Calculated properties

When K2TeBr4I2 (space group C2/m, #12) (biaxially strained by -1% in the (010) plane) is calculated with r²SCAN, the electron effective mass is 0.58 mₑ.

When BaSbAsO6 (space group P-31m, #162) is calculated with DFT-LDA, the electron effective mass is 0.53 mₑ.

We ran GGA-PBEsol on IrPb (space group P63/mmc, #194) and found that its C13 is 131.0 GPa, its C33 is 251.9 GPa, its C44 is 87.28 GPa, its VRH Poisson's ratio is 0.349, its v_L (polycrystal) is 3.647 km s⁻¹ and its transverse wave speed c_T in a polycrystalline solid is 1.755 km s⁻¹.

We ran SevenNet-0 (machine-learned potential) on NaAu3TiTe4 (space group P-43m, #215) and found that its lowest optical phonon frequency at Γ (imaginary shown as negative) is -34.20 cm^-1.

When Sr2CaCoS6 (space group P21/c, #14) (lattice parameters set to Sr2CaIrS6 values) is calculated with r2SCAN+rVV10, the largest local spin magnetic moment μ_spin is 1.106 Bohr magnetons.

We ran r2SCAN+rVV10 on Sn2Zn2TeSSe2 (space group P3m1) (at 6 GPa) and found that its a is 3.845 Å, its length of lattice vector c is 14.99 Å, its density is 5.932 g/cm3, its average nearest-neighbour interatomic distance is 2.506 Å, its minimum first-shell distance around Se is 2.654 Å and its maximum distance from Se to its first-shell neighbors is 2.666 Å.

When Mn2GeCl6 (space group C2/m) (spins parallel) is calculated with rVV10, the largest local spin magnetic moment μ_spin is 4.360 Bohr magnetons.

We ran r²SCAN on Sb3SeS (space group Cmcm, #63) and found that its calculated bandgap energy is 0.00 eV.

We ran HSE on Nb3MnO6 (space group P6322, #182) and found that its net magnetization is 0.49 μB/atom.

We ran r²SCAN on PtSnMoS6 (space group P3m1) (on the lattice of PtSnMoSe6) and found that its density of states N(E) averaged over approximately E_F ± 0.2 eV is 0.311 states/eV per atom.

When ZnWO4 (space group P2/c, #13) is calculated with HSE, the minimum first-shell distance around O is 1.787 Å and the maximum distance from O to its first-shell neighbors is 2.130 Å.

We ran optPBE-vdW on BeCu2PbTe4 (space group Ama2, #40) (remark: doubtful: it includes the strain energy of another functional's geometry) and found that its ΔH_f is -0.12 eV atom⁻¹.